Simulation summary

[PBEsol] polar orthorhombic HfO2 (space group Pca2_1) with 3.12% of the cations replaced by Ca and 3.12% by Mo, unstressed, one Hf30CaMoO64 SQS, +P to −P along the lowest unconstrained path located, 32 f.u. switched (remark: not checked against measurements): switching barrier = 43.5 meV per formula unit
[r2SCAN] In-Ga-Zn oxide (amorphous, 1:4:1 metal atomic ratio), Ga atom (bonded to 5 O; 3.79 Å from the defect) at an O vacancy (charge 0; the missing O was bonded to 3 In and 1 Ga; nearest metals Ga at 1.6 Å, In at 1.8 Å, In at 2.6 Å, In at 2.7 Å and Ga at 3.2 Å) (remark: such values missed their lab check; a learned potential made the glass): quadrupole coupling C_Q of ⁷¹Ga = -12.3 MHz, field-gradient asymmetry η = 0.75
[B2GP-PLYP-D3(BJ)//ωB97X-D3(BJ)] gas-phase dissociation Hf(NMe2)3(SMe) → Hf(NMe2)3 + SMe (remark: not checked against measurements): bond dissociation energy at 0 K = 4.18 eV
[HSE06 on r2SCAN geometries] amorphous gallium-zinc oxide (1:1 Ga:Zn), O atom (bonded to 1 Ga and 2 Zn at 1.80 to 1.95 Å) (the 2nd highest in coupling of 3 such), sample 6, generated by quenching, no defect introduced (remark: such values missed their lab check; a learned potential made the glass): quadrupole coupling C_Q of ¹⁷O = 4.91 MHz
[HISS] As dangling bond (back-bonded to two Ga) near the Al2O3/As-terminated GaAs(001) interface, 0.7 Å into the GaAs from interface 1, the upper As-terminated (001) face of GaAs against Al2O3, total charge 0, reaction: among the atoms of As-H + HF, a step that breaks As-H and F-H and forms As-As and H-H (remark: one path at one site in one model; a more direct path may be much lower; the start was held apart, and is no minimum; a doubtful saddle; no saddle lies above both ends; not checked against measurements): forward barrier = 0.00 eV
[PBE0-D3(BJ)/SMD//B3LYP-D4] scission of the Si-N bond of Si(NH2)2(OH)-NHSiH3 (a Si3N4 model cluster) by OH⁻ in aqueous solution, associative pathway, 6 additional explicit waters, etchant concentration 1 mol/L (remark: this method missed its lab check): Gibbs energy of the fourth transition state relative to the separated reactants (H transfer, 25 °C) = 21.6 kJ/mol, Gibbs energy of the fourth intermediate relative to the separated reactants (adduct, 25 °C) = 17.8 kJ/mol, Gibbs energy of the fifth transition state relative to the separated reactants (Si-N breaks and H transfer, 25 °C) = 19.8 kJ/mol, Gibbs energy of the product complex relative to the separated reactants (25 °C) = -38.4 kJ/mol
[LDA + Kubo-Greenwood on PBEsol geometries] tungsten (space group Im-3m), zinc atoms randomly occupying tungsten lattice sites, mean over directions with stationary atoms, 12.0 defects for every 100 sites of the host lattice (remark: spin-orbit coupling, which is left out, would probably raise it): residual resistivity = 79.9 μΩ cm, residual resistivity per defect concentration = 6.7 μΩ cm per % of sites
[r2SCAN+rVV10] α-AlF3(01-12) at its sixfold site, ligand transfer F* + AlCl(CH3)2 → CH3* + AlFCl(CH3), which hands CH3 to a top Al atom (originally bonded to 6 F; already with 2 CH3 in place of as many F), 1.92 nm² cell: zero-point correction to the adsorption energy before reaction = 0.03 eV
[optB88-vdW//rev-vdW-DF2] elementary step RuOF4* → RuF4* + O* on Si-covered Ru(0001) with 11.8 preadsorbed Si atoms per nm², slab area 1.02 × 10⁻¹⁴ cm² per cell (remark: the same calculation in rev-vdW-DF2 missed its lab check on clean surfaces' barriers; the surface itself rearranges; an adsorbed state may be short-lived; it may split as it lands; the layer has a lower arrangement that the search missed; no saddle was found on the path; further bonds break past the saddle): energy of the proposed path's top above the adsorbed reactant = 0.00 eV
[RPBE on rescaled r2SCAN geometries] ditantalum silicide (space group I4/mcm), unsupported Ø 0.48 nm nanowire with [110] axial orientation, made, 10 atoms/cell, cell formula Ta6Si4: largest atomic magnetic moment = 0.21 μB, lowest atomic magnetic moment (negative if opposed to the largest) = -0.14 μB, net sum of the atomic magnetic moments (per 10-atom cell) = 0.20 μB
[HSE06] disilicon dinitride oxide (space group Cmc21), F_{N} center (remark: the host's gap may be too narrow): transition level above valence band (0/-2) = 4.75 eV, transition level below conduction band (0/-2) = 1.85 eV
[r2SCAN+rVV10] nonpolar o-phase (Pbcn) ZrO2 (110) film with 6 layers of metal ions and vacuum on both sides, hkl relative to a 5.0 Å × 5.6 Å × 5.2 Å cell, unpassivated, symmetry enforced (remark: this method missed its lab check; the Pbcn crystal isn't quite a minimum; keeps its phase only while its symmetry is held): change from the bulk in the spacing between cation layers 1 and 2 (counted from the surface, mean of both faces) = 0.0 %, change from the bulk in the spacing between cation layers 2 and 3 (counted from the surface, mean of both faces) = -0.2 %, change from the bulk in the spacing between cation layers 3 and 4 (counted from the surface, mean of both faces) = 0.1 %
[r2SCAN on r2SCAN+rVV10 geometries] bare Rh(111) slab, S atom (in CH3S; bonded to C, and to 3 Rh of the surface) of reacted MeSH (split into CH3S (on Rh) and H (on Rh)), θ = 1.01 nm⁻² (remark: other products may be lower): Bader charge of S (ground state) = -0.14 e, Bader charge of S (with the core hole, counting its charge) = -0.27 e, adsorbate's gain of Bader electrons with the core hole (which overstates the charge transfer) = 0.97
[r2SCAN + one-dimensional multiphonon theory with HSE06 coupling] zinc blende gallium arsenide, As_{i} center, spin-polarized, total moment 1 μB at charge state 0 and 0 μB at charge state -1, not the lowest-energy structure but a metastable one at charge state 0 (remark: other routes probably dominate; such values missed their lab check badly, and real capture can be far faster): direct multiphonon capture cross-section at 300 K (electron capture at charge 0) = 3.2e-16 cm²
[r2SCAN ΔSCF on r2SCAN+rVV10 geometries] bare cubic TaN(100), distorted, surface Ta atom (bonded to 5 N, and to Si of the adsorbate; 0.6 Å below the adsorbate-free surface's top heavy atom) beside intact adsorbed SiCl4, coverage 0.65 per nm² (remark: its lab check passed, but had no case like this; the thin slab distorts; the surface is metastable, as it has a lower form; partly dissociated, with a bond stretched by over 18%; the slab is probably too thin, so it may be 0.4 eV off; its calibration, in a metal, may not carry over; at best metastable, as a reacted form is lower): core-level Ta 4f7/2 binding energy (from the Fermi level, calibrated to one measured line) = 23.87 eV
[BEEF-vdW on rescaled rev-vdW-DF2 geometries] single Ir-for-Nb substitution 4.1 Å under the terminating Si plane of NbSi2(10-12) (remark: the same calculation in rev-vdW-DF2 missed its lab check on pure metals): substitution energy (Ir taken from solid Ir, Nb returned to solid Nb) = 0.99 eV